At the PBEsol+D3 level, Cs3Bi2Cl9 (P321) (remark: doubtful: it includes the strain energy of another functional's geometry) shows a formation energy of -1.68 eV/atom. According to MACE-MPA-0 (machine-learned potential), tetragonal Ti$_5$MoN$_6$ (I4/mmm) has a formation energy of -0.81 eV/atom. At the DFT-r2SCAN level, monoclinic HfZrTiN$_2$ (Cm) shows a formation energy of -1.68 eV/atom. According to PET-MAD-S 1.6 (machine-learned potential), hexagonal Y$_3$Cu$_2$AgAl$_3$ (P$\bar{6}$) has a formation energy of -0.49 eV/atom. At the MACE-MPA-0 (machine-learned potential) level, hexagonal Sc$_2$CoAl$_3$ (P6$_3$/mmc) shows a formation energy of -0.55 eV/atom. At the DFT-PBEsol level, tetragonal Au$_2$CuAg$_5$ (I4/mmm) shows a formation energy of -0.01 eV/atom. According to MS1, orthorhombic K$_2$Ni$_4$Te$_3$Se (Amm2) (remark: doubtful: it includes the strain energy of another functional's geometry) has a formation energy of -0.42 eV/atom. At the SG4 level, TaTi5In2 (I4/mmm) shows a formation energy of -0.15 eV/atom. At the DFT-PBEsol level, trigonal RuNi$_3$Cu$_2$ (P3m1) shows a formation energy of 0.11 eV/atom. According to WC, CaLaGaS4 (P21/m) (remark: doubtful: it includes the strain energy of another functional's geometry) has a formation energy of -1.67 eV/atom. According to DFT-PBEsol, monoclinic Ba$_4$Pb$_2$Bi$_5$ (P2/m) has a formation energy of -0.67 eV/atom. At the DFT-PBEsol level, monoclinic Co$_4$Al$_2$SiGe$_3$ (Cm) shows a formation energy of -0.42 eV/atom. According to BEEF-vdW, monoclinic Zr$_2$NbSe$_6$ (C2/m) (remark: doubtful: it includes the strain energy of another functional's geometry) has a formation energy of -1.11 eV/atom. At the MACE-MPA-0 (machine-learned potential) level, tetragonal Sr$_2$CaMg$_3$ (P4/mmm) shows a formation energy of -0.06 eV/atom. At the DFT-r2SCAN level, tetragonal La$_4$ZrTi$_3$Si$_4$ (I$\bar{4}$2m) shows a formation energy of -0.62 eV/atom. At the DFT-HSE06 level, hexagonal Y$_3$Ag$_3$Si$_2$Ge (P$\bar{6}$2m) (remark: doubtful: it includes the strain energy of another functional's geometry) shows a formation energy of -0.70 eV/atom.